Q: What does DFT (PBEsol) give for Ta6C5 (C2/m)?
A: The E_form is -0.71 eV atom⁻¹.